Computed values

## Sc3YTe8 (C2)
LDA results
calculated Eg: 0.00 eV

## In6GaP7 (Imm2), neutral P vacancy (site 1 of 4), 28-atom cell
r2SCAN results
average outward displacement of the defect's nearest neighbors: -0.259 Å
max. displacement of host atoms: 0.415 Å

## In3Y3SeS5 (Cm)
r2SCAN results
remark: doubtful: this method may have relaxed the cell to another structure than the given one
volume: 27.6 Å³/atom

## Ru5Rh3Co4 (P3m1), Ni substituting for Co (next to 6 Co, 3 Rh and 3 Ru), 25% Ni
PBEsol results
a-axis length: 2.651 Å
c: 24.75 Å
mean dopant–neighbour distance over the 12 closest atoms: 2.603 Å
lattice volume change on a per-atom basis: 0.135 %

## delafossite CuYO2 (R-3m), Co atom occupying a Cu lattice site, substituted fraction x = 1/7
HLE17 results
calculated largest energy gap near the Fermi level: 2.252 eV
calculated energy gap between occupied and unoccupied states: 2.252 eV
measured: undoped CuYO2 (phase not stated): optical gap 3.5 eV

## In2Co, (101)-oriented slab, roughly 8 Å in thickness, outermost Co sites occupied by Ni
vdW-DF2 results
calculated Eg: 0.00 eV

## Sr2CdAs2 (Cmc21)
PBE0 results
calculated largest energy gap near the Fermi level: 1.790 eV
calculated energy gap between occupied and unoccupied states: 1.790 eV

## ordered In0.75Ga0.25Se0.5S0.5 (Cm), neutral In vacancy (next to 1 Ga, 1 S and 2 Se), 24-atom host supercell, chemical potentials taken from the elemental phases
r2SCAN+D3(BJ) results
defect formation enthalpy ΔHf: 3.29 eV

## PbSn3Au2Sr3 (Cm)
PBEsol results
speed of sound (longitudinal, polycrystalline): 3.097 km/s
S-wave velocity of the polycrystalline material: 1.667 km/s
elastic Debye temperature θD: 181.8 K

## SnAuAg (F-43m)
rVV10 results
D(E) averaged from about 0.2 eV below to about 0.2 eV above EF: 0.378 states/eV per atom
⟨vF⟩: 10.77 10⁵ m/s

## Zr2Ti4C5 (R-3m), neutral native Ti interstitial, supercell size: 33 atoms
MS1 results
D(E) averaged from about 0.4 eV below to about 0.4 eV above EF: 0.492 states/eV per atom

## Sr2HgPBi (P21/m), neutral Sr vacancy (3-fold site), supercell size: 30 atoms
HSE06 results
calculated energy gap between occupied and unoccupied states: 0.000 eV

## LaYPd4Al2 (P-6m2), Zn substituting for Al, 1 in 8
OFR2 results
remark: doubtful: it includes the strain energy of another functional's geometry
substitutional energy: 0.60 eV

## Au2NpSi2 (I4/mmm), neutral Si-on-Au antisite defect, supercell size: 25 atoms
PBEsol results
average outward displacement of the defect's nearest neighbors: 0.043 Å
max. displacement of host atoms: 0.098 Å

## Sn2Ni2Cu3Ag (R-3m), (11-20) surface plane, 8.6 Å thick layer
HSE06 results
calculated Eg: 0.00 eV

## GaPt8 (I4/mmm), Ni atom occupying a Pt lattice site (next to 2 Ga and 10 Pt), substituted fraction x = 1/24
r2SCAN results
D(E) averaged from about 0.4 eV below to about 0.4 eV above EF: 0.863 states/eV per atom
spin polarisation near the Fermi level: -8.26 %
largest on-site spin moment: 1.120 μ_B